DFT results

- Fe4YSb2 (P42/mnm, #136): r2SCAN meta-GGA ΔEf -0.2 eV per atom